compound, theory, remark, result
orthorhombic W2C(101)/trigonal BaMg2Sb2(10-11) junction, r2SCAN+rVV10, this method failed a lab check: work of separation, work of separation 1.87 J/m²
Au(001) on a TaN-terminated Ta2N(11−21) (ε-Fe2N structure) substrate, r2SCAN+rVV10, -, work of separation 3.52 J/m²; work of adhesion (at most twice the metal's surface energy) 2.79 J/m²; contact angle 0 degrees; spacing 2.06 Å
C2/m Pt3Si(110) on R-3 ScCl3(0001), r2SCAN+rVV10, this method failed a lab check: work of separation, work of separation 0.351 J/m²
bcc Li(110)/CsCl-type TmTl(110) junction, r2SCAN+rVV10, -, work of separation 1.38 J/m²; shortest distance across 2.77 Å; contact potential -0.620 eV
F-43m CdS(110) on I4/mmm SrO2(001), r2SCAN+rVV10, -, work of separation 0.364 J/m²; shortest distance across 2.63 Å; interface dipole 0.762 eV
rutile IrO2(100)/cubic CdSe(110) junction, r2SCAN+rVV10, this method failed a lab check: work of separation, work of separation 1.17 J/m²
"cubic Sc3InN(100)/fcc Cu(100) junction, coincidence cell 4", r2SCAN+rVV10, -, work of separation 2.73 J/m²; shortest distance across 2.16 Å; contact potential -1.17 eV
rhombohedral NaScO2(0001)/TiO2(101) [P42/mnm] junction, r2SCAN+rVV10, -, work of separation 0.434 J/m²; shortest distance across 2.35 Å; interface dipole -2.64 eV
wurtz-stannite Cu2ZnSiS4(010)/rhombohedral CdCN2(11-20) junction, r2SCAN+rVV10, -, work of separation 0.522 J/m²; shortest distance across 2.02 Å; interface dipole 0.977 eV
P63/m PrBr3(10-10) on P-3c1 Mg4Ta2O9(0001), r2SCAN+rVV10, -, work of separation 0.273 J/m²; shortest distance across 2.65 Å; interface dipole 0.286 eV
cubic GaP(111)B/trigonal SnSe2(0001) junction, r2SCAN+rVV10, -, work of separation 0.454 J/m²; shortest distance across 2.41 Å
"TaN(10-10) [P-6m2]/orthorhombic Nb5B6(010) junction, coincidence cell 2", r2SCAN+rVV10, -, work of separation 3.71 J/m²; shortest distance across 2.04 Å; contact potential 1.45 eV
"cubic CdSe(110)/rhombohedral GeTe(11-20) junction, coincidence cell 2", r2SCAN+rVV10, -, work of separation 0.351 J/m²; shortest distance across 2.57 Å; interface dipole 0.384 eV
hexagonal CaTa4O11(10-12)/hexagonal MoS2(0001) junction, r2SCAN+rVV10, -, work of separation 0.253 J/m²; shortest distance across 2.84 Å; interface dipole 0.706 eV
cubic GaP(110)/trigonal CaMg2As2(0001) junction, r2SCAN+rVV10, -, work of separation 0.802 J/m²; shortest distance across 2.45 Å; interface dipole 1.56 eV
hexagonal HfB2(0001)/trigonal BaMg2Sb2(0001) junction, r2SCAN+rVV10, this method failed a lab check: work of separation, work of separation 1.99 J/m²
rhombohedral AgScO2(01-12)/orthorhombic BaCl2(100) junction, r2SCAN+rVV10, -, work of separation 0.476 J/m²; shortest distance across 2.61 Å; interface dipole -0.448 eV
monoclinic SrNb2O6(010)/cubic InAs(110) junction, r2SCAN+rVV10, -, work of separation 0.402 J/m²; shortest distance across 2.23 Å; interface dipole -0.399 eV
cubic SiGe(110)/cubic BAs(110) junction, r2SCAN+rVV10, -, work of separation 2.01 J/m²; shortest distance across 2.02 Å; interface dipole -0.603 eV
tetragonal Co2B(110)/tetragonal BaAl2Te4(100) junction, r2SCAN+rVV10, this method failed a lab check: work of separation, work of separation 2.02 J/m²
Bi(0001) on a Zr-terminated Zr2SnC(0001) (211 MAX structure) substrate, r2SCAN+rVV10, -, work of separation 1.65 J/m²; work of adhesion (at most twice the metal's surface energy) 0.622 J/m²; contact angle 0 degrees; spacing 2.53 Å
I4/mcm Zr2Ni(110) on Fm-3m Cu(111), r2SCAN+rVV10, -, work of separation 3.44 J/m²; shortest distance across 2.59 Å; contact potential -1.44 eV
P-4m2 HgCdTe2(100) [zincblende (110)] on P21/m V2O5(001), r2SCAN+rVV10, -, work of separation 0.477 J/m²; shortest distance across 2.33 Å; interface dipole -2.14 eV
P-43m Cu3VS4(110) on P21/c TaON(100), r2SCAN+rVV10, -, work of separation 0.705 J/m²; shortest distance across 1.92 Å; interface dipole -0.576 eV